Simulation summary

compound & case & method & remark & result \\
\hline
surface-hydroxylated anatase TiO$_{2}$(001) (4.7 OH_t/nm²) & Cl atom (in Cl3Ti; bonded to Ti, and to Ti of the surface) of the adsorbed product of the step O-H* + TiCl4 → O-TiCl3* + HCl, adsorption density 0.78 nm⁻² & r2SCAN ΔSCF on r2SCAN+rVV10 geometries & not checked against measurements; the real surface's full reconstruction is left out; the product may have lower forms & core-level Cl 2p3/2 binding-energy shift (relative to Cl bonded to Ti in gaseous TiCl4) -1.84 eV; initial-state part of the Cl 2p3/2 shift (relative to Cl bonded to Ti in gaseous TiCl4) -0.56 eV; final-state (screening) part of the Cl 2p3/2 shift (relative to Cl bonded to Ti in gaseous TiCl4) -1.28 eV \\
surface-hydroxylated m-HfO$_{2}$(-111) (2.3 OH_t and 2.3 OH_br per nm²) & Cl atom (bonded to Si, and to Hf of the surface; Cl-Si 2.14 Å, Cl-surface Hf 2.99 Å) of intact adsorbed Si(nPr)Cl3, adsorption density 0.76 nm⁻² & HSE06 ΔSCF on r2SCAN+rVV10 geometries & not checked against measurements; at best metastable, as a reacted form is lower & core-level Cl 2p3/2 binding-energy shift (relative to Cl bonded to Si in gaseous Si(nPr)Cl3) -1.22 eV \\
clean RuAl(110) surface & Cl atom (bonded to 2 Ru and Al of the surface; one of 3 alike) of reacted GeCl4 (split into ClGe (on Ru) and 3 × Cl (on Al and Ru)), adsorption density 1.00 nm⁻² & r2SCAN ΔSCF on r2SCAN+rVV10 geometries & not checked against measurements; other products may be lower & core-level Cl 2p3/2 binding-energy shift (relative to Cl bonded to Ge in gaseous GeCl4, after adding the adsorbate-free surface's work function) -2.88 eV; initial-state part of the Cl 2p3/2 shift (relative to Cl bonded to Ge in gaseous GeCl4, after adding the adsorbate-free surface's work function) 0.17 eV; final-state (screening) part of the Cl 2p3/2 shift (relative to Cl bonded to Ge in gaseous GeCl4, after adding the adsorbate-free surface's work function) -3.05 eV \\
clean Si(100)-p(2×2) surface with asymmetric dimers & Cl atom (bonded to Si of the surface; one of 2 alike) of reacted Cl2 (split into 2 × Cl (on Si)), adsorption density 0.85 nm⁻² & HSE06 ΔSCF on r2SCAN+rVV10 geometries & not checked against measurements; other products may be lower & core-level Cl 2p3/2 binding-energy shift (relative to Cl bonded to Cl in gaseous Cl2) -3.98 eV \\
F-covered AlN(0001) (3 F per 4 topmost Al) & Cl atom (in AlCl2; bonded to Al) of reacted AlCl3 (split into AlCl2 (on Al and F) and Cl (on Al)), adsorption density 1.00 nm⁻² & HSE06 ΔSCF on r2SCAN+rVV10 geometries & not checked against measurements; the slab has an unscreened polarization field; other products may be lower & core-level Cl 2p3/2 binding-energy shift (relative to Cl bonded to Al in gaseous AlCl3) -0.83 eV \\
clean monoclinic ZrO$_{2}$(-111) surface & Cl atom (in Cl3Hf; bonded to Hf, and to Zr of the surface; Cl-Hf 2.49 Å, Cl-surface Zr 2.81 Å) of the adsorbed product of the step HfCl4 → HfCl3* + Cl*, adsorption density 0.75 nm⁻² & r2SCAN ΔSCF on r2SCAN+rVV10 geometries & not checked against measurements; the product may have lower forms & core-level Cl 2p3/2 binding-energy shift (relative to Cl bonded to Hf in gaseous HfCl4) -1.92 eV; initial-state part of the Cl 2p3/2 shift (relative to Cl bonded to Hf in gaseous HfCl4) -0.64 eV; final-state (screening) part of the Cl 2p3/2 shift (relative to Cl bonded to Hf in gaseous HfCl4) -1.28 eV \\
O-covered Ir(111) (0.25 ML, fcc sites, 2×2) & Cl atom (bonded to Ir of the surface; accepting an H bond from O) of reacted SiHCl3 (split into Cl2Si (on Ir and O), H (on O) and Cl (on Ir)), adsorption density 0.98 nm⁻² & PBEsol ΔSCF on r2SCAN+rVV10 geometries & not checked against measurements; other products may be lower & core-level Cl 2p3/2 binding-energy shift (relative to Cl bonded to Si in gaseous SiHCl3, after adding the adsorbate-free surface's work function) -3.37 eV \\
amorphous Al$_{2}$O$_{3}$ surface with OH at an areal density of 7.2 nm⁻² & Cl atom (bonded to Hf; accepting 3 H bonds from O) of intact adsorbed HfCp2Cl2, adsorption density 0.90 nm⁻² & r2SCAN ΔSCF on r2SCAN+rVV10 geometries & not checked against measurements; one small patch, and a learned potential made the glass; the surface is metastable, as it has a lower form & core-level Cl 2p3/2 binding-energy shift (relative to Cl bonded to Hf in gaseous HfCp2Cl2) -0.77 eV; initial-state part of the Cl 2p3/2 shift (relative to Cl bonded to Hf in gaseous HfCp2Cl2) 0.19 eV; final-state (screening) part of the Cl 2p3/2 shift (relative to Cl bonded to Hf in gaseous HfCp2Cl2) -0.96 eV \\
clean NiSi(010) (Pnma setting, b the shortest axis) & Cl atom (in Cl3OW; bonded to W, and to Ni of the surface; one of 2 alike) of reacted WOCl4 (split into Cl3OW (on Ni and Si) and Cl (on Si)), adsorption density 0.89 nm⁻² & r2SCAN ΔSCF on r2SCAN+rVV10 geometries & not checked against measurements; the thin slab distorts; the surface is metastable, as it has a lower form; other products may be lower & core-level Cl 2p3/2 binding-energy shift (relative to Cl bonded to W in gaseous WOCl4, after adding the adsorbate-free surface's work function) -2.95 eV; initial-state part of the Cl 2p3/2 shift (relative to Cl bonded to W in gaseous WOCl4, after adding the adsorbate-free surface's work function) -0.57 eV; final-state (screening) part of the Cl 2p3/2 shift (relative to Cl bonded to W in gaseous WOCl4, after adding the adsorbate-free surface's work function) -2.38 eV \\
amorphous SiO$_{2}$ bearing 4.1 silicon-bound CH$_{3}$ groups per square nanometer & Cl atom (bonded to Si of the surface) of reacted atomic Cl (bonded to the surface, from which CH3 came loose), adsorption density 0.69 nm⁻² & PBEsol ΔSCF on r2SCAN+rVV10 geometries & not checked against measurements; one small patch, and a learned potential made the glass; other products may be lower & core-level Cl 2p3/2 binding-energy shift (relative to Cl bonded to H in gaseous HCl) -2.46 eV \\
clean (100) surface of copper & Cl atom (bonded to 4 Cu of the surface) of reacted MoO2Cl2 (split into ClMoO2 (on Cu) and Cl (on Cu)), adsorption density 0.99 nm⁻² & RPBE ΔSCF on r2SCAN+rVV10 geometries & not checked against measurements; other products may be lower & core-level Cl 2p3/2 binding-energy shift (relative to Cl bonded to Mo in gaseous MoO2Cl2, after adding the adsorbate-free surface's work function) -3.29 eV \\
bare Ru(0001) & Cl atom (bonded to 3 Ru of the surface; one of 2 alike) of the adsorbed product of the step MoO2Cl* → MoO2* + Cl* (earlier: MoO2Cl2 dissociates at its bond to Cl), coverage 0.99 per nm² & PBEsol ΔSCF on r2SCAN+rVV10 geometries & not checked against measurements; the product may have lower forms & core-level Cl 2p3/2 binding-energy shift (relative to Cl bonded to Mo in gaseous MoO2Cl2, after adding the adsorbate-free surface's work function) -2.48 eV \\
bare amorphous InGaZnO4 & Cl atom (bonded to Si, and to In of the surface) of intact adsorbed Si2Cl6, coverage 0.86 per nm² & HSE06 ΔSCF on r2SCAN+rVV10 geometries & not checked against measurements; one small patch, and a learned potential made the glass; at best metastable, as a reacted form is lower & core-level Cl 2p3/2 binding-energy shift (relative to Cl bonded to Si in gaseous Si2Cl6) -0.60 eV \\
clean (0001) surface of cobalt & Cl atom (bonded to 3 Co of the surface) of reacted ClF3 (split into Cl (on Co) and 3 × F (on Co)), adsorption density 1.19 nm⁻² & r2SCAN ΔSCF on r2SCAN+rVV10 geometries & not checked against measurements; other products may be lower & core-level Cl 2p3/2 binding-energy shift (relative to Cl bonded to 3 F in gaseous ClF3, after adding the adsorbate-free surface's work function) -9.24 eV; initial-state part of the Cl 2p3/2 shift (relative to Cl bonded to 3 F in gaseous ClF3, after adding the adsorbate-free surface's work function) -5.38 eV; final-state (screening) part of the Cl 2p3/2 shift (relative to Cl bonded to 3 F in gaseous ClF3, after adding the adsorbate-free surface's work function) -3.86 eV \\
clean (110) surface of molybdenum & Cl atom (bonded to 3 Mo of the surface; one of 2 alike) of reacted TiCl4 (split into Cl2Ti (on Mo) and 2 × Cl (on Mo)), adsorption density 0.89 nm⁻² & RPBE ΔSCF on r2SCAN+rVV10 geometries & not checked against measurements; other products may be lower & core-level Cl 2p3/2 binding-energy shift (relative to Cl bonded to Ti in gaseous TiCl4, after adding the adsorbate-free surface's work function) -1.98 eV \\
pristine C54 TiSi$_{2}$(001) & Cl atom (bonded to Si, and to Ti of the surface) of intact adsorbed SiMe3Cl, adsorption density 0.64 nm⁻² & r2SCAN ΔSCF on r2SCAN+rVV10 geometries & not checked against measurements; the thin slab distorts; the surface is metastable, as it has a lower form; at best metastable, as a reacted form is lower & core-level Cl 2p3/2 binding-energy shift (relative to Cl bonded to Si in gaseous SiMe3Cl, after adding the adsorbate-free surface's work function) -0.77 eV; initial-state part of the Cl 2p3/2 shift (relative to Cl bonded to Si in gaseous SiMe3Cl, after adding the adsorbate-free surface's work function) 1.46 eV; final-state (screening) part of the Cl 2p3/2 shift (relative to Cl bonded to Si in gaseous SiMe3Cl, after adding the adsorbate-free surface's work function) -2.23 eV \\